Nb3Cr2 in P4/mmm, on the lattice of W3Cr2 / DFT-r2SCAN / density of states within about 0.2 eV of the Fermi energy: 0.822 states/eV per atom
Sc3NiZn2 in P-3m1, at 12 GPa / SCAN / density of states within about 0.2 eV of the Fermi energy: 0.585 states/eV per atom
MnPd<sub>4</sub>Cu<sub>3</sub>Ni intermetallic in Fmm2, pressurized to 6 GPa / DFT (LDA) / density of states within about 0.2 eV of the Fermi energy: 0.624 states/eV per atom / spin polarization near the Fermi level: -0.29 % / maximum spin magnetic moment on a single atom: 3.499 μB
barium platinum phosphide (BaPt<sub>2</sub>P) in I4<sub>1</sub>/amd / DFT-PBEsol / density of states within about 0.2 eV of the Fermi energy: 0.355 states/eV per atom / Voigt–Reuss–Hill shear modulus: 21.41 GPa / Young's modulus E in the Hill approximation: 59.73 GPa / C<sub>11</sub>: 151.6 GPa / C<sub>12</sub>: 35.88 GPa / C<sub>13</sub>: 71.82 GPa
hafnium phosphide (Hf<sub>3</sub>P<sub>4</sub>) in C2/m / DFT-PBEsol / density of states within about 0.2 eV of the Fermi energy: 0.220 states/eV per atom
TaNbCo<sub>5</sub>Ni intermetallic in P4/mmm / DFT-r2SCAN / density of states within about 0.2 eV of the Fermi energy: 0.825 states/eV per atom
LaPt2Ge2 in P4/nmm / LAK / density of states within about 0.2 eV of the Fermi energy: 0.484 states/eV per atom
B2 IrAl in Pm-3m, uniaxial strain ∥ [110]: +1% / MS1 (remark: doubtful) / density of states within about 0.2 eV of the Fermi energy: 0.302 states/eV per atom / ⟨v<sub>F</sub>⟩: 4.122 10⁵ m/s
TaAg<sub>3</sub> intermetallic in I4/mmm, using the TaPd<sub>3</sub> cell parameters / mBEEF / density of states within about 0.2 eV of the Fermi energy: 0.657 states/eV per atom / ⟨v<sub>F</sub>⟩: 3.648 10⁵ m/s
GeWSSe<sub>3</sub> in Pm / MS-B86bl / density of states within about 0.2 eV of the Fermi energy: 0.221 states/eV per atom
Pt<sub>3</sub>Zn<sub>2</sub>Sn intermetallic in P-3m1 / DFT-r2SCAN / density of states within about 0.2 eV of the Fermi energy: 0.384 states/eV per atom
calcium zirconium tantalum oxide (Ca<sub>2</sub>ZrTaO<sub>6</sub>) in Fm-3m / AM05 / density of states within about 0.2 eV of the Fermi energy: 0.198 states/eV per atom